Formula  Space group  Case  Functional  Remark  Result
Au₃Bi₂PS₆  P-3m1, #164  -  MACE-MPA-0 (machine-learned potential)  -  average volume per atom 20.6 Å³ per atom
NiSc  Pm-3m, #221  biaxially strained by -1.5% in the (001) plane  PBEsol  -  lowest zone-center optical phonon frequency (negative if imaginary) 204.6 cm⁻¹
Cu2SnPd  P-6m2  -  PBE  -  enthalpy of formation 0.07 eV/atom
Cu₄In₃AlO₈  C2/m, #12  biaxially strained by -1.5% in the (001) plane  PBEsol  -  E(ε) − E(0) 4.774 meV/atom; average in-plane stress (tensile positive) -3.793 GPa
NaCuBr2  R-3m  -  LDA  -  average volume per atom 20.6 Å³ per atom
Al₃PAs₂  P3m1, #156  +1.5% (11-20) biaxial strain, out-of-plane dimension fixed  PBEsol  -  orientationally averaged effective hole mass (harmonic average) 0.266 mₑ
BaSnNb2O6  P4/mmm  on the lattice of PbSnNb2O6  LAK  -  theoretical Eg 0.00 eV
AgPbN  P6₃mc, #186  -  PBE  doubtful  D(E) averaged from about 0.2 eV below to about 0.2 eV above EF 0.115 states/eV per atom